{"formula": "non-crystalline In-Ga oxide of metal composition In:Ga = 1:2", "case": "O atom (bonded to 3 Ga; 3.26 Å from the defect) at interstitial H (charge -1; as H on metal; nearest metals In at 1.9 Å, In at 1.9 Å, Ga at 2.7 Å, Ga at 2.8 Å and Ga at 3.3 Å)", "xc": "r²SCAN", "remark": "such values missed their lab check; a learned potential made the glass; usually not the lowest form at this charge", "quadrupole coupling C_Q of ¹⁷O [MHz]": 6.78, "field-gradient asymmetry η": 0.71}
{"formula": "appearance of F⁺ from gaseous NbF3 under electron impact (co-products: NbF2 + 2 e⁻)", "xc": "B2GP-PLYP-D3(BJ)//ωB97X-D3(BJ)", "remark": "not checked against measurements; a ground state's spin is unsure", "thermochemical threshold energy at 0 K [eV]": 23.05}
{"formula": "self-trapped holes (a peroxide at charge +2) in amorphous In-Ga-Zn oxide (In:Ga:Zn = 3:1:2)", "case": "on atoms within a few Å of an O site at the top of the valence band, originally bonded to Zn at 1.86 Å, Zn at 1.92 Å, Zn at 1.96 Å, Fermi level at the conduction band minimum, against the perfect film", "xc": "HISS", "remark": "a learned potential made the glass; not checked against measurements, and a related check on crystals missed; a single hole may be bound too weakly; one site in one model", "formation energy (charge +1) [eV]": 1.87}
{"formula": "BHOC(CF3)(CHC(CF3)(O)) adsorbed on Cu(111)", "xc": "rev-vdW-DF2", "net Bader charge on the adsorbate [e]": -1.01, "work function change on adsorption (one adsorbate per 1.41 nm²) [eV]": 0.31, "highest harmonic wavenumber of the adsorbate [cm-1]": 3086}
{"formula": "B at the Σ5 (210)[001] symmetric tilt grain boundary in fcc Ir", "case": "boundary loaded with 1.21 solute atoms per nm²", "xc": "RPBE", "remark": "the same calculation in r2SCAN missed its lab check", "segregation energy from its most stable site in bulk Ir (negative if bound) (most stable site) [eV]": -1.69}
{"formula": "dipolar dissociation (DD) channel e⁻ + CF3CF=CH2 → F⁻ + [CF3CCH2]⁺ + e⁻ (gas phase)", "case": "parent molecule: 2,3,3,3-tetrafluoropropene", "xc": "PBE0-D3(BJ)//ωB97X-D3(BJ)", "remark": "not checked against measurements", "thermochemical threshold energy at 0 K [eV]": 11.25}
{"formula": "gaseous TeHMe", "case": "name: hydrido(methyl)tellurium", "xc": "ωB97M-V//ωB97X-D3(BJ)", "remark": "not checked against measurements; the ion is at best metastable", "adiabatic electron affinity (the anion is in loosely held pieces) [eV]": -0.11, "anion vertical detachment energy (the anion is in loosely held pieces) [eV]": 2.06}
{"formula": "low-density a-InGaZnO4 (ρ = 4.75 g/cm³)", "case": "In atom (bonded to 4 O; 3.98 Å from the defect) at interstitial H (charge +1; as a hydroxyl; nearest metals Zn at 2.4 Å, Ga at 2.5 Å, Zn at 2.7 Å, Zn at 3.3 Å and Zn at 3.3 Å)", "xc": "r²SCAN", "remark": "such values missed their lab check, which had only other elements; a learned potential made the glass; includes a lasting rearrangement of the glass", "quadrupole coupling C_Q of ¹¹⁵In [MHz]": -92, "field-gradient asymmetry η": 0.54}
{"formula": "diamond cubic Si", "sg": "Fd-3m", "case": "interstitial Y, net spin 1 μB at charge +2 and 2 μB at charge +1", "xc": "HISS", "remark": "the spin is unsure; such values missed their lab check", "emission width at 0 K (electron capture at charge +2) [eV]": 0.09, "emission width at 0 K (hole capture at charge +1) [eV]": 0.10}
{"formula": "perovskite BaSnO3", "case": "(111) film at +2% biaxial strain, space group R-3c, pseudocubic axes a ≤ b ≤ c", "xc": "GGA-PBEsol", "remark": "the same calculation in r2SCAN+rVV10 missed its lab check; functionals give different space groups; the gap is narrow, which makes responses unsure; r2SCAN+rVV10 missed a lab check of how strain shifts anatase's soft mode", "soft-mode share of the ionic permittivity along a": 0.19, "soft-mode share of the ionic permittivity along b": 0.19, "soft-mode share of the ionic permittivity along c": 0.26}
{"formula": "a bilayer of α-In2Se3 (fourfold side up) on α-In2Se3 (fourfold side down) sliding from AbBcA BaCcB to AbBcA CbAaC stacking", "case": "at +1% biaxial strain, sites lettered from the bottom, anions in capitals", "xc": "optB86b-vdW", "remark": "not checked against measurements; sensitive to the choice of valence shells", "interlayer binding energy [meV/Å²]": 20.22, "peak interlayer shear stress [MPa]": 378}
{"formula": "quartz (silicon(IV) oxide)", "sg": "No. 154", "case": "complex of Mg on the Si site and a H interstitial defect, charge -1, atom: O with 1 H at 0.99 Å, 1 Si at 1.64 Å and 1 Mg at 2.07 Å, 1.0 Å from the defect", "xc": "PBEsol ΔSCF on r2SCAN geometries", "remark": "such values missed their lab check", "core-level O 1s binding-energy shift (relative to the perfect crystal) [eV]": 0.00}
{"formula": "hafnium zirconate (HfZrO4)", "sg": "No. 7", "case": "Al on the Zr site, polar orthorhombic phase, Hf and Zr in alternate (001) planes, charge 0, spin 1/2, about C1 symmetry, nucleus: O with 2 Zr at 2.00 to 2.26 Å and 1 Hf at 2.13 Å, 2.68 Å from the atom with the most spin", "xc": "HSE", "remark": "a lower, rearranged state exists", "net p spin on the atom (in its PAW sphere) [electrons]": 0.046}
{"formula": "reaction Rh(Cp)* + O* → Rh(cyclo[CCHCHCHCH])* + OH* on Rh(211)", "xc": "harmonic transition-state theory on r2SCAN+rVV10//rev-vdW-DF2", "remark": "the same calculation in rev-vdW-DF2 missed its lab check on barriers; the slab's lower magnetic state isn't used", "log10 of the forward rate constant in s⁻¹ (200 °C, per site at unit coverages)": 0.9, "log10 of the forward rate constant in s⁻¹ (300 °C, per site at unit coverages)": 3.0, "log10 of the forward rate constant in s⁻¹ (400 °C, per site at unit coverages)": 4.5, "log10 of the backward rate constant in s⁻¹ (300 °C, per site at unit coverages)": 2.4}
{"formula": "amorphous In-Ga-Zn oxide (In:Ga:Zn = 2:1:2)", "case": "O atom (bonded to 1 In, 1 Ga and 1 Zn at 1.83 to 2.11 Å), defect-free, quenched sample 1", "xc": "r²SCAN", "remark": "such values missed their lab check; a learned potential made the glass", "quadrupole coupling C_Q of ¹⁷O [MHz]": 5.04, "field-gradient asymmetry η": 0.49}
{"formula": "two-atom system of uncharged H and Os in free space", "case": "putative electronic ground state", "xc": "scalar-relativistic r2SCAN", "energy of the next electron configuration found above the lowest (0.8 Å apart) [eV]": 0.02, "energy of the next electron configuration found above the lowest (0.9 Å apart) [eV]": 0.03, "energy of the next electron configuration found above the lowest (1 Å apart) [eV]": 0.02, "energy of the next electron configuration found above the lowest (1.1 Å apart) [eV]": 0.01, "energy of the next electron configuration found above the lowest (1.3 Å apart) [eV]": 0.02}